{"compound": "Sb diffusion along the coincidence interface of Ru(0001) with Ti-terminated TiN(111)", "system": "commensurate 16:13 interface supercell, rotated 13.9°, TiN strained 0.3%/0.3%", "method": "PBEsol", "remark": "the same calculation in r2SCAN missed its lab check; an idealized interface", "diffusion barrier of the Sb_RuV_Ru pair along [2-1-10] [eV]": 2.53, "diffusion barrier of the Sb_RuV_Ru pair along [01-10] [eV]": 2.53}